First-principles data

rev-vdW-DF2 run on Pd_Mo in the first atomic plane of stepped Mo(321) (remark: this method missed its lab check on pure metals) finished: substitution energy E_sub (Pd on the Mo site, elemental solid reference states) = -0.78 eV, E_seg (vs. equivalent site 4.0 Å deep, negative when this site is preferred) = -1.57 eV
CCSD(T)//ωB97X-D3(BJ) run on gas-phase dissociative ionization e⁻ + Se(NEt2)(OH) → Se(OH) + NEt2⁺ (rearranged) + 2 e⁻ (remark: not checked against measurements) finished: thermochemical threshold at 0 K = 7.42 eV
r2SCAN+rVV10 run on shorted PbZr0.5Ti0.5O3-based FeCAP (P4mm phase, (001) orientation) with Pd(001) electrodes, 17 cation planes thick, ending in (Zr,Ti)O2, ordered alloy, fcc Pd strained to fit the film, abrupt single-domain model (remark: not checked against measurements) finished: polarization perpendicular to the film for the geometry of its central layers, taken at zero electric field = 76.7 μC/cm2, mid-film strain along the film normal, referenced to bulk with identical in-plane lattice constants = -0.7 %, avg. out-of-plane polar cation–anion offset (bulk) = 0.42 Å
HISS run on H_i near the a-Al2O3/bixbyite In2O3(001) interface, 2.6 Å into the bixbyite In2O3 from interface 2, bonded to 1 O at charge +1, bonded to 1 In at charge -1 (remark: one site in one model; a metastable level in HSE06; the same calculation in HSE06 missed its lab check) finished: 0/-1 transition level above the VBM of bixbyite In2O3 = 2.66 eV
DFT (r2SCAN) run on monoclinic ZrO2 (space group No. 14), Ge-Ca pair (Ge_Zr–Ca_Zr), charge -2 (remark: such values missed their lab check) finished: initial-state O 1s ΔBE referenced to the defect-free host (1 atom, distance to defect center 3.1 Å, algebraic maximum over 3 nonequivalent sites at that distance) = -0.24 eV, ΔEB(O 1s) w.r.t. perfect bulk (initial-state approx., 1 atom, 3.2 Å from defect center) = -0.77 eV, initial-state ΔEB(O 1s), defective minus perfect crystal, for a single atom 3.4 Å from the defect centre (lower signed value of 2 site types there) = -1.09 eV, initial-state ΔEB(O 1s) w.r.t. perfect crystal (one atom at r = 3.4 Å from defect center, higher-valued of 2 site types at this r) = -0.10 eV, initial-state ΔEB(O 1s), defective minus perfect crystal, for a single atom 3.9 Å from the defect centre (lower signed value of 2 site types there) = -0.69 eV, initial-state ΔEB(O 1s) w.r.t. perfect crystal (one atom at r = 3.9 Å from defect center, higher-valued of 2 site types at this r) = -0.11 eV
DFT (r2SCAN) run on Co solute at the CSL-matched Ir(111)‖Ti(0001) interface, most stable site, one solute atom per 1.02 nm², matched at 16:13 surface cells, rotated by 13.9°, Ti strained by 2.7% and 2.7% (remark: an idealized interface, with no sites tried inside the Ti; the interface's composition is only metastable; a lower structure may exist) finished: closest Co-Ir separation at the solute atom = 2.63 Å, q_Bader of the Co solute = 0.57 e, μ_Hirshfeld(Co solute) = 1.89 μ_B, site volume of the Co solute from Voronoi tessellation = 13.8 Å3
r2SCAN + T-matrix and Boltzmann transport run on GaInZnO4 (space group No. 160), Cr replacing Ga (Cr_Ga), ordered model, charge +1, 2 unpaired electrons, no free-carrier scattering, 1e20 defects/cm³, 300 K, relaxation-time approximation (remark: this method missed its lab check on dopants that give free carriers; the defect's scattering is probably a little low; leaves out scattering by the defect's spin or reorientation; the real, disordered material conducts heat much less well) finished: phonon mean free path ℓ at which the normalised accumulated κ is 50% = 170 nm
DFT (r2SCAN) run on Hf (space group No. 194), substitutional Ga impurity (Ga_Hf) (remark: not checked against measurements) finished: dissolution energy of Ga, referenced to bulk Ga = -0.61 eV
HSE06+D3(BJ)//r2SCAN+rVV10 run on 4-atom Zn cluster on the bare MgO(100) surface, lowest form found, unreacted with the surface (remark: the same calculation in r2SCAN+rVV10 missed its lab check) finished: cluster binding energy per atom vs. separated adatoms on the surface (positive = bound) = 0.22 eV, binding energy per atom relative to free atoms (positive = bound) = 0.54 eV, fragmentation energy into adsorbed clusters of 2 and 2 atoms = 0.74 eV
LAK on r2SCAN geometries run on 3C-SiC (F-43m) with Mn on 3.12% of the C sites (1.5×10²¹ cm⁻³), periodic array of neutral dopants, at the undoped r2SCAN lattice, site symmetry m, no spin-orbit coupling (remark: not checked against measurements; another form is close in energy, and other methods may prefer it; the valence band edge is ill-defined) finished: mean energy of the majority-spin Mn d level in the conduction band relative to the VBM = 3.68 eV, majority-spin conduction-band Mn d level, bottom relative to E_VBM = 2.94 eV, top of the manganese d level, majority spin, in the conduction band, above the valence band edge = 4.34 eV, filling of the majority-spin Mn d level in the conduction band = 0.0 %, Mn contribution to the Mn d level in the conduction band, majority-spin channel = 34 %
rev-vdW-DF2 run on bare Si0.75Ge0.25(001)-2×1, band of the wag of PH2 bonded to Si (one mode per cell) at the reacting site after the step PH3(g) → PH2* + H* (at the two atoms of one dimer (bare Si and bare Si)), 2.4 nm² cell (remark: the product may have lower forms) finished: harmonic normal-mode frequency = 623 cm⁻¹
DFT (r2SCAN) run on AlTi2C (space group No. 194), Cr diffusion by exchange with a vacancy, on Al's site, paired with a vacancy of Al (remark: this method missed its lab check; diffusion in real samples may be far faster) finished: activation energy for diffusion including the vacancy formation energy relative to bulk aluminum = 3.80 eV
ωB97X-D3(BJ) run on gaseous Mo(CH2CHCHCH2)2 finished: permanent electric dipole moment (μ) = 1.31 D
rev-vdW-DF2 run on a 3-layer stack of BN in Ab Bc Cb stacking, sites lettered from the bottom, anions in capitals (remark: not checked against measurements; this method probably binds layers somewhat too strongly) finished: areal binding energy per interlayer interface = 20.72 meV/Å²
r2SCAN on HSE06 geometries run on 4H-SiC, P-B pair (P_C–B_C), 4H polytype, charge +1, spin 1/2, on the quasi-cubic site of C and the quasi-cubic site of C, about C1 symmetry, nucleus: Si with 4 C at 1.88 to 1.90 Å, 4.76 Å from the atom with the most spin finished: atomic spin population (Voronoi partitioning) = 0.013 electrons
r2SCAN+rVV10 run on hydroxylated (101) face of α-cristobalite SiO2 with 4.9 OH nm⁻² present as single silanols, band of the O-H stretch of weakly hydrogen-bonded OH bonded to Si (the higher in wavenumber of 2 such; one mode per cell) at the reacting site before the step O-HfI3* + H → O-HfI2* + HI (earlier: HfI4 binds at O-H and loses I as HI), 1.6 nm² cell (remark: such values missed their lab check in r2SCAN+rVV10) finished: harmonic normal-mode frequency = 3713 cm⁻¹, harmonic frequency with H replaced by D = 2704 cm⁻¹